{"formula": "cubic Sc2O3", "expt.": "formation enthalpy = -1910.6 kJ/mol, or -3.9604 eV/atom", "xc": "r2SCAN+rVV10", "formation energy [eV/atom]": -3.91}